Computed values

Formula & Symmetry & Case & Functional & Remark & Result & observed \\
\hline
LaOs2Si2 & I4/mmm & (100) surface, 6.3 Å film & DFT-PBEsol & - & N(E) within ~0.2 eV of E$_F$ 0.853 states/eV per atom & - \\
Li$_3$AgAuF$_5$ & Imm2 & - & DFT-PBEsol & - & formation energy per atom -1.97 eV atom⁻¹ & - \\
H2CuSO5 & P-1 & - & r2SCAN0 & - & calculated highest occupied to lowest unoccupied eigenvalue gap 5.378 eV; largest local spin magnetic moment μ$_{spin}$ 0.822 μB & - \\
Ta$_2$BP (11$\bar{2}$0) surface & R$\bar{3}$m & 5.0 Å film & DFT-PBE & doubtful: it includes the strain energy of another functional's geometry & specific surface energy 2.51 J/m² & - \\
thortveitite-type In$_2$Ge$_2$O$_7$ (110) surface & C2/m & 15.9 Å film & DFT-PBE & - & calculated bandgap 1.47 eV & bulk In2Ge2O7 (C2/m): band gap 4.43 eV \\
IrCo3 & P-6m2 & - & DFT-PBE & - & N(E) within ~0.4 eV of E$_F$ 1.171 states/eV per atom; spin polarisation in the vicinity of the Fermi level -13.44 %; largest local spin magnetic moment μ$_{spin}$ 1.679 μB & - \\
HfNi$_2$Si$_2$ (100) surface & I4/mmm & 5.6 Å film & RPBE & doubtful: it includes the strain energy of another functional's geometry & specific surface energy 2.03 J/m² & - \\
wurtzite SiC (10$\bar{1}$0) surface & - & 13.4 Å film, hydrogen-capped & DFT-PBE & - & calculated lowest direct band-gap energy E$_{dir}$ 2.931 eV & bulk SiC (cubic, F-43m): smallest direct gap 6.0 eV (300 K) \\
Mo3WSi8 & Immm & (010) surface, 7.9 Å film & DFT-PBE & - & N(E) within ~0.2 eV of E$_F$ 0.491 states/eV per atom & - \\
MoSeS & Pm & - & GFN1-xTB (tight binding) & doubtful: it relaxed to a cell whose proportions differ from the given one's by over 8% & mixing energy relative to MoS$_2$ and MoSe$_2$ in the R3m structure -21.05 meV/atom & - \\
ordered Hg$_{0.5}$Zn$_{0.5}$Se (11$\bar{2}$0) surface & P3m1 & 8.5 Å film & PET-OMat-S (machine-learned potential) & - & specific surface energy 0.12 J/m² & - \\
TiS3 & - & neutral S vacancy (3-fold site) in a sheet, 32-atom cell & DFT (LDA) & doubtful & IP 5.45 eV & - \\